formula	symmetry	theory	single-crystal elastic constant C44 [GPa]	Voigt-Reuss-Hill Poisson ratio ν_VRH	polycrystalline longitudinal sound velocity [km s⁻¹]	speed of sound (shear waves, polycrystal) [km s⁻¹]	Debye temperature derived from elastic moduli [K]
ZnSiN2	I-42d	SevenNet-0 (machine-learned potential)	152.4	0.279	8.326	4.612	697.7